Within DD-RSH-CAM, Nb incorporated on the Sn sublattice (Nb_{Sn}) in alpha-SnO (remark: an unsure finite-size correction; less sure for a partly filled d or f shell; the host's gap may be too wide; this method missed its lab check) is found to have a (+1/+2) charge transition level above the VBM of 0.32 eV.
A surface P atom (bonded to 3 In, and to O of the adsorbate; 0.1 Å below the adsorbate-free surface's top heavy atom) beside reacted N2O (split into N2 (with no bond to the surface) and O (on P)) on bare, unpassivated (110) InP (at a coverage of 0.68/nm²) was studied in r²SCAN ΔSCF on r²SCAN+rVV10 geometries (remark: its lab check passed, but had no case like this; other products may be lower), where its P 2p3/2 BE (vs. E_vac of the adsorbate-free surface, one-point calibration to experiment) equals 134.64 eV, its P 2p3/2 CLS relative to the substrate component equals 1.32 eV, its P 2p3/2 BE shift from the substrate line (initial-state part only) equals 0.89 eV and its core-hole screening contribution to the P 2p3/2 BE shift relative to the substrate signal equals 0.43 eV.
Within TASK, extra O atom at an interstitial site near the amorphous HfO2/amorphous In2O3 interface (inside the amorphous HfO2 film, 3.0 Å off interface 2, 0 state bonded to 3 hafnium and 1 oxygen, -2 state bonded to 3 hafnium) (remark: one site in one model; the same calculation in HSE06 missed its lab check) is found to have a U_eff = E(q+1) + E(q−1) − 2E(q) at q = -1 of -0.41 eV.
Within HSE, Ge incorporated on the Ga sublattice complexed with C incorporated on the O sublattice (Ge_{Ga}–C_{O}) in monoclinic Ga2O3 (charge 0, spin 1/2, on the Ga site with 4 O at a mean 1.84 Å and the O site with 3 Ga at a mean 1.87 Å, about C1 symmetry, nucleus: O with 1 Ge at 1.79 Å and 2 Ga at 1.98 to 2.03 Å, 2.97 Å from the atom with the most spin) is found to have an oxygen-17 hyperfine interaction tensor eigenvalue closest to zero of -4.65 MHz, an oxygen-17 hyperfine interaction tensor eigenvalue with the middle absolute value of -4.86 MHz, a ¹⁷O A-tensor eigenvalue of largest magnitude of -14.7 MHz and a core spin-polarisation contribution to A_iso(¹⁷O) of 2.39 MHz.
La incorporated on the Zr sublattice (La_{Zr}) in zircon (ZrSiO4) was studied in HSE (remark: a lower state may be missing; a further charge may be stable; not checked against measurements), where its max. stable charge state q equals 1 e and its q_min (lowest stable charge state) equals -1 e.
the gas-phase addition VOCl3 + HI → V(OH)Cl3I was studied in transition-state theory with Eckart tunneling on PW6B95-D3(BJ)//ωB97X-D3(BJ) (remark: not checked against measurements; may be far slower at low pressure), where its decadic logarithm of the reaction rate constant in cm³ per molecule per second at 100 °C in the high-pressure limit equals -26.3, its decadic logarithm of the reaction rate constant in cm³ per molecule per second at 200 °C in the high-pressure limit equals -23.6, its decadic logarithm of the reaction rate constant in cm³ per molecule per second at 300 °C in the high-pressure limit equals -21.8 and its decadic logarithm of the reaction rate constant in cm³ per molecule per second at 400 °C in the high-pressure limit equals -20.5.
the gas-phase dissociation Se(NMe2)2⁺ → Se(NMe2) + NMe2⁺ (rearranged) was studied in ωB97M-V//ωB97X-D3(BJ) (remark: not checked against measurements), where its dissociation energy (T = 0 K) equals 0.28 eV.
Within TASK, HfO2/GaN(0001) interface with a nearby nitrogen vacancy (distance from interface 1 1.5 Å, within GaN, (0001) Ga-face in contact with HfO2) (remark: one site in one model; one charge is only metastable; the defect moves or rebonds away from this site; includes a wider rearrangement of the stack; the same calculation in HSE06 missed its lab check) is found to have a (+1/0) charge transition level above the VBM of GaN of 4.51 eV and a (+1/-1) charge transition level above the VBM of GaN of 3.35 eV.